First-principles data

Compound; Symmetry; Method; Remark; E − E(F-43m ordering) [meV atom⁻¹]
RuIrMnTi; P4/nmm, no. 129; HSE03; doubtful: it includes the strain energy of another functional's geometry; -20.76